Calculated properties

RPBE gives GaP in F-43m a lattice parameter a of 5.555 Å. In the lab, it shows a = 5.45 Å (300 K).

PBEsol predicts that CaF2-type platinum dialuminide (remark: not checked against measurements) has a Drude plasma frequency squared, (ħω_p,D)² of 64.1 eV².

ωB97M-V//ωB97X-D3(BJ) gives the gas-phase dissociation InMe2(nBu)⁻ → InMe(nBu)⁻ + CH3 (remark: not checked against measurements) a 0 K dissociation energy of 1.73 eV.

scalar-relativistic MP2 predicts that the B + Pt system (two neutral atoms in free space) (lowest electronic state found, head-on collision, by centre-of-mass energy) (remark: not checked against measurements) has a classical turning point at 300 eV of 0.625 Å, a classical turning point at 1000 eV of 0.4233 Å and a classical turning point at 3000 eV of 0.2774 Å.

HSE06 on r2SCAN geometries gives In2O3 (Ia-3) with Ta on 6.25% of the In sites (1.9×10²¹ cm⁻³) (periodic array of neutral dopants, site beside 6 O, at the undoped r2SCAN lattice, site symmetry 2, no spin-orbit coupling) (remark: not checked against measurements; another form is close in energy, and other methods may prefer it; the band is ill-defined at some k-points; the mass is rough, as the band is strongly mixed) a doped-to-undoped band velocity ratio at the Fermi surface, corrected for supercell band folding of 0.81.

r²SCAN gives amorphous InGaZnO4 (cooled at 3 K/ps) (remark: a learned potential made the glass) a mean Bader charge per In atom of 1.95 e, a mean Bader charge per Ga atom of 1.94 e, a mean Bader charge per Zn atom of 1.31 e and a mean Bader charge per O atom of -1.30 e.

RPBE//rev-vdW-DF2 gives SiCl2SiCl3 adsorbed on Si-terminated CoSi2(111) precovered with 2.0 Co(Cp) per nm² (1.49 nm² cell) (remark: the same calculation in rev-vdW-DF2 missed its lab check on clean surfaces) a formation energy w.r.t. HCl(g) + SiH4(g) + H2(g) of -2.93 eV.

HSE06 predicts that P incorporated on the Si sublattice in beta-silicon nitride in P63/m (charge -2, spin 1/2, about C1 symmetry, nucleus: P with 2 N at 1.73 to 1.76 Å, part of the defect and with the most spin) (remark: this charge is never the stable one; the isotropic part lacks core polarization) has a weakest principal phosphorus-31 hyperfine coupling of 56.4 MHz, an intermediate-magnitude principal value of the ³¹P hyperfine tensor of 83.5 MHz and a largest-magnitude eigenvalue of A(³¹P) of 852 MHz.

harmonic transition-state theory on optB88-vdW//rev-vdW-DF2 predicts that the reaction HCO* → CH* + O* on Mo(321) (remark: the same calculation in rev-vdW-DF2 missed its lab check on barriers) has a base-10 logarithm of the forward reaction rate constant in s⁻¹ at 200 °C of 11.0, a base-10 logarithm of the forward reaction rate constant in s⁻¹ at 300 °C of 11.4, a base-10 logarithm of the forward reaction rate constant in s⁻¹ at 400 °C of 11.7 and a log10 kb (s⁻¹ per site, unit coverages) at 300 °C of -3.0.

PBEsol ΔSCF on HSE06 geometries gives a Si atom (bonded to 4 O at 1.61 to 1.63 Å; 5.4 Å into the amorphous SiO2 from the interface) in a stack of SiO2/4H-SiC(11-20) interface (remark: atoms' shifts narrowly missed their lab check; one small model of the interface; the frozen core made Si's shifts 12% too large in test molecules; includes this model's interface dipole) a Si 2p core-level shift with respect to the mean binding energy in the 4H-SiC interior of 2.48 eV, a Si 2p binding energy shift due to initial-state effects, relative to the average inside the 4H-SiC of 0.86 eV and a final-state term of ΔEB(Si 2p) relative to the mean line inside the 4H-SiC layer of 1.62 eV.

scalar-relativistic CCSD(T) gives an isolated pair of neutral S and Ga atoms (lowest electronic state found, head-on collision, by centre-of-mass energy) (remark: not checked against measurements) a classical turning point at 1 eV of 1.595 Å, a classical turning point at 3 eV of 1.533 Å, a classical turning point at 10 eV of 1.393 Å, a classical turning point at 30 eV of 1.193 Å, a classical turning point at 100 eV of 0.922 Å and a classical turning point at 300 eV of 0.701 Å.

r²SCAN gives a Zn atom (bonded to 5 O; 3.88 Å from the defect) at an O vacancy holding one H (charge +1; as H on metal; the missing O was bonded to 3 In and 1 Ga; nearest metals In at 1.9 Å, In at 2.2 Å, In at 2.6 Å, Ga at 2.7 Å and In at 3.8 Å) in In-Ga-Zn oxide (amorphous, 3:2:1 metal atomic ratio) (remark: such values missed their lab check; a learned potential made the glass) a nuclear quadrupole coupling constant C_Q of ⁶⁷Zn of -22.8 MHz and a quadrupolar asymmetry parameter ηQ of 0.85.

r2SCAN+rVV10 predicts that the etch reaction SnF4(s) + 2 Hhfac(g) → SnF2(hfac)2(g) + 2 HF(g) of bulk crystalline SnF4 in I4/mmm has an overall energy of reaction per atom etched of 1.30 eV.

r2SCAN+rVV10 predicts that a single W atom adsorbed on the Cl-passivated Si(100)-2×1 surface with one Cl per dimer atom (remark: this method missed its lab check on metal adatoms; one such structure, met by chance) has a ΔE_ads relative to the free atom, after incorporation into or rearrangement of the surface of -5.112 eV.

LAK on r2SCAN geometries predicts that an O atom (bonded to 3 Ga at 1.80 to 2.02 Å) in amorphous Ga2O3 (defect-free, quenched sample 3) (remark: such values missed their lab check; a learned potential made the glass) has a ¹⁷O NMR quadrupolar coupling parameter C_Q of 4.85 MHz.

HISS + one-dimensional multiphonon theory with HSE06 coupling predicts that a defect pair of a H interstitial defect and a vacancy in germanium (net spin 1 μB at charge 0 and 0 μB at charge -1) (remark: the spin is unsure; a lower electronic state was found; from an extrapolated curve; near or past the s-wave limit, so it only shows fast capture; such values missed their lab check badly, and real capture can be far faster) has a hole trapping cross-section at room temperature, direct multiphonon mechanism, trap charge -1 before capture of 5.8e-14 cm².

ωB97M-V//ωB97X-D3(BJ) predicts that the gas-phase dissociative electron attachment e⁻ + SbH2Et → SbH2⁻ + C2H5 (remark: not checked against measurements) has a reaction threshold energy from thermochemistry at 0 K of 0.93 eV.

r²SCAN predicts that an O atom (bonded to 2 In and 2 Zn; 2.65 Å from the defect) at interstitial H (charge -1; as H on metal; nearest metals Zn at 1.6 Å, Zn at 1.8 Å, In at 2.6 Å, In at 2.8 Å and Zn at 3.2 Å) in amorphous InZnO_x (In/Zn = 1/1) (remark: such values missed their lab check; a learned potential made the glass; usually not the lowest form at this charge; includes a lasting rearrangement of the glass) has a ¹⁷O NMR quadrupolar coupling parameter C_Q of 0.91 MHz and a quadrupolar asymmetry parameter ηQ of 0.81.

HSE06 on r2SCAN geometries predicts that an O atom (bonded to 2 In and 2 Zn; to 2 In and 1 Zn without the defect; 3.46 Å from the defect) at an O vacancy holding one H (charge -1; as H on metal; the missing O was bonded to 1 In, 1 Ga and 2 Zn; nearest metals Zn at 1.6 Å, In at 1.6 Å, Zn at 2.1 Å, Zn at 2.4 Å and Ga at 2.9 Å) in In-Ga-Zn oxide (amorphous, 1:1:4 metal atomic ratio) (remark: such values missed their lab check; a learned potential made the glass; it may ionize in a larger cell; metals trap two of the electrons, and in HSE06 such forms are almost never as stable as charge +1; the sign means little, as η is near 1) has a ¹⁷O NMR quadrupolar coupling parameter C_Q of 1.53 MHz.

ωB97X-D3(BJ) gives gaseous ZnMe(CH2tBu)⁺ (doublet, cation of: methyl(neopentyl)zinc) a zero point energy (ZPE) of 4.986 eV.

r2SCAN+rVV10 predicts that an antipolar o-Hf0.5Zr0.5O2 (100) film (Pbca, freestanding, 6 cation layers thick) (indexed on a 10.0 × 5.2 × 5.1 Å cell, Hf and Zr in alternate planes, with 3 H2O taken up on each face per 27 Å² cell) (remark: not checked against measurements; some molecules are loosely bound and turn easily; sensitive to the arrangement of H; the k-mesh can miss a band edge) has an ionisation energy I measured to the upper of the slab's two vacuum levels of 7.85 eV, a depth of the valence band maximum below the lower of the two surface vacuum levels of 6.47 eV, an electron affinity (EA) at the higher-vacuum-level face of 3.27 eV, an electron affinity of the surface with the lower vacuum level of 1.89 eV and a calculated electronic band gap (counting any surface states) of 4.58 eV.

ωB97M-V//ωB97X-D3(BJ) predicts that ion-pair production in the gas phase (e + WF3(NH2) → WF2(NH2)⁺ + F⁻ + e) (remark: not checked against measurements; a ground state's spin is unsure) has a reaction threshold energy from thermochemistry at 0 K of 9.70 eV.

HSE06 gives a defect pair of an O interstitial defect and a N interstitial defect in 4H-silicon carbide (in its lowest form at each charge) (remark: not checked against measurements) a relaxation volume in charge state +1 with the Fermi level at the valence band maximum of 17.4 Å^3, a relaxation volume for q = +1, EF at the CBM of 17.7 Å^3, a gradient of formation energy against tensile biaxial strain, (001) plane, charge +1, p-type limit (EF at VBM) of -272 meV/%, a strain derivative of the defect formation energy for uniaxial stress along [100] (tensile strain positive), charge state +1, EF at the VBM, minimum over defect orientations of -153 meV/% and a strain coefficient of the formation energy (tension positive) for uniaxial loading along [100] with free lateral relaxation, most positive over orientations, charge +1, Fermi level at EV of -21 meV/%.

transition-state theory on RPBE//r2SCAN+rVV10 gives the reaction Br* + H* → HBr (ligand's removal by adsorbed hydrogen; following HBr → Br* + H*) on clean ruthenium (0001) surface (1.01 nm² cell) (remark: not checked against measurements; the products lie above the transition state) a log10(k/s⁻¹) at 100 °C of -13.4, a log10(k/s⁻¹) at 200 °C of -7.5, a log10(k/s⁻¹) at 300 °C of -3.6 and a log10(k/s⁻¹) at 400 °C of -0.9.